Computed values

TeSeO6 in R-3, +2.4% uniaxial strain along [0001]
functional: r2SCAN
static permittivity: 17.8

Ni8 Sn1 in I4/mmm, -1.5% biaxial strain in the (001) plane
functional: SevenNet-l3i5 (machine-learned potential)
volume: 11.6 Å³/atom

F6 Rb3 Rh1 in R-3
functional: PBEsol
mean electron mass: 2.81 m_e

Cs2MoOBr5 in I4mm, +3% biaxial strain in the (001) plane, other dimensions held
functional: CHGNet 0.3.0 (machine-learned potential)
energy relative to the unstrained cell: 2.569 meV/atom
mean in-plane stress, positive in tension: 0.335 GPa

NiB in Pnma
functional: r2SCAN
density: 7.285 g/cm³
mean distance to the nearest neighbour: 1.946 Å
lattice constant a: 5.454 Å
lattice constant b: 2.957 Å
lattice constant c: 3.929 Å
shortest distance from Ni to another atom: 2.115 Å
experiment: NiB (CrB type, Cmcm): density 7.13 g/cm³

B2 Cu2 S1 Te3 in C2
functional: PBEsol
hole mass (harmonic mean over directions): 0.215 m_e
shear modulus (Hill average): 46.97 GPa
Young's modulus (Hill average): 119.6 GPa
highest zone-centre vibration of the computed cell: 595.8 cm⁻¹
Poisson's ratio (Hill average): 0.274
longitudinal speed of sound in a polycrystal: 4.949 km/s

Ca2 Cl6 Sr1 in P-62m, on the lattice of Ca2SrBr6
functional: HSE06
mean distance to the nearest neighbour: 2.973 Å
mean distance from the Cl site to its first shell of neighbours: 3.478 Å

Hf2 Rh1 Zr1 in P4/mmm, -0.8% uniaxial strain along [110]
functional: HSEsol+SOC
theoretical band gap: 0.00 eV